{"formula": "3C-SiC", "sg": "F-43m", "case": "Ge on C's site, neutral, 1e20 defects/cm³, 300 K, relaxation-time approximation", "xc": "PBEsol (partly with r2SCAN force constants) + T-matrix and Boltzmann transport", "remark": "the same calculation in r2SCAN missed its lab check; may not be converged in the phonon mesh", "vibrational frequency below which modes carry 50% of the phonon heat flux [THz]": 2.5, "phonon MFP at 50% thermal conductivity accumulation [nm]": 1200}